First-principles data

Formula & Space group & Theory & Density [g/cm³] & Energy above competing phases [meV/atom] & Cohesive energy [eV/atom] \\
\hline
Ag1 K1 S2 Zn1 & #119 & DFT-r2SCAN & 4.14 & 109 & 3.00 \\